Calculated properties

formula, space group, case, method, remark, result
As2Se3 (arsenic triselenide), "C2/m, monoclinic", Ni interstitial, hybrid DFT (HSE06), a lower state may be missing; this method missed its lab check on levels, zero-phonon line energy E_ZPL for capture of an electron by the defect with charge +2 0.62 eV; reorganization energy for electron capture by the q = +2 defect 0.38 eV
clean Si-Co-Si trilayer-terminated CoSi2(111), -, "surface Co atom (bonded to 7 Si, and to C of the adsorbate; 0.6 Å below the adsorbate-free surface's top heavy atom) beside intact adsorbed COS, surface coverage 0.91 nm⁻²", r2SCAN on r2SCAN+rVV10 geometries, "at best metastable, as a reacted form is lower", "ground-state Bader charge of Co -0.91 e; final-state Bader charge of Co, including the core-hole charge -0.68 e"
the gas-phase dissociative ionization e⁻ + CF3CF2CH3 → C2F5 + CH3⁺ + 2 e⁻, -, "parent molecule: 1,1,1,2,2-pentafluoropropane", CCSD(T)//ωB97X-D3(BJ), -, reaction threshold energy from thermochemistry at 0 K 14.07 eV
amorphous Ga-Zn oxide (Ga:Zn = 5:1), -, "O atom (bonded to 3 Ga; 3.87 Å from the defect) (the higher in coupling of 2 such) at an O vacancy holding two H (charge +2; as one H on metal and a hydroxyl; the missing O was bonded to 3 Ga; nearest metals Ga at 1.8 Å, Ga at 1.9 Å, Ga at 2.2 Å, Ga at 3.4 Å and Ga at 3.7 Å)", HSE06 on r2SCAN geometries, such values missed their lab check; a learned potential made the glass, ¹⁷O quadrupolar coupling constant C_Q 6.21 MHz